formula	space group	system	method	result	experiment
ordered AlP<sub>0.5</sub>As<sub>0.5</sub>	Pmc2<sub>1</sub>	+1.5% uniaxial strain parallel to [100]	DSH	calculated smallest direct gap 2.422 eV	-
LiSr2LaSe4	P2/m	-	HISS	calculated smallest direct gap 2.549 eV; hole mass (harmonic mean over directions) 0.688 m_e; shear modulus (Hill average) 27.32 GPa; Young's modulus (Hill average) 68.33 GPa; Poisson's ratio (Hill average) 0.251; longitudinal speed of sound in a polycrystal 4.212 km/s	-
TiIrBi	F-43m	under 2 GPa pressure	HISS	calculated smallest direct gap 1.837 eV	-
AuSi<sub>2</sub>P<sub>3</sub>	Imm2	-	r2SCANh+SOC	calculated smallest direct gap 0.340 eV	-
K<sub>2</sub>LuAlO<sub>4</sub>	P2/m	-	optB88-vdW	calculated smallest direct gap 3.193 eV	-
SnCdS2	P3m1	-	N12-SX	calculated smallest direct gap 1.789 eV	-
R-Nb<sub>2</sub>O<sub>5</sub>	-	+2% uniaxial strain parallel to [010]	DFT-HSE06	calculated smallest direct gap 4.421 eV	unstrained Nb2O5 (orthorhombic, Pbam): band gap 3.5 eV
Cd2GeO4	I-42m	-	DFT-HSE06	calculated smallest direct gap 3.181 eV; hole mass (harmonic mean over directions) 2.125 m_e; shear modulus (Hill average) 20.34 GPa; Young's modulus (Hill average) 56.04 GPa; elastic constant C11 113.8 GPa; elastic constant C12 76.79 GPa	-
BaSrBiVO6	R3	on the lattice of BaSrBiSbO6	DFT-PBEsol	calculated smallest direct gap 1.972 eV	-
monoclinic InNbO<sub>4</sub>	-	under 2 GPa pressure	DFT-r2SCAN	calculated smallest direct gap 3.917 eV	-
Ba<sub>4</sub>Zr<sub>3</sub>PbO<sub>12</sub>	Im-3m	-	DFT-HSE06	calculated smallest direct gap 4.043 eV	-
ordered Cs<sub>1.5</sub>Rb<sub>0.5</sub>LiP	Pm	+3% uniaxial strain parallel to [100]	DFT-HSE06	calculated smallest direct gap 1.577 eV	-